{"formula": "Re2Al", "sg": "I4/mmm", "case": "0.2 at.% excess Al", "xc": "RPBE + transition-state theory with r2SCAN vibrations", "remark": "the same calculation in r2SCAN missed its lab check on diffusion in compounds; a lower path may exist", "Arrhenius activation energy at 300 °C of the net-transport (not tracer) diffusivity of Re (in the basal plane) [eV]": 3.28, "log10 of the net-transport (not tracer) diffusivity of Re in cm²/s at 100 °C (in the basal plane)": -47.6, "log10 of the net-transport (not tracer) diffusivity of Re in cm²/s at 300 °C (in the basal plane)": -32.2, "log10 of the net-transport (not tracer) diffusivity of Re in cm²/s at 400 °C (in the basal plane)": -27.9}